According to DFT (LDA), monoclinic Br1 Cu1 Ga1 I3 in Cm (remark: doubtful: it includes the strain energy of another functional's geometry) has an excess enthalpy over a mechanical mixture of C2/m CuGaBr₄ and C2/m CuGaI₄ of 6.268 meV/atom.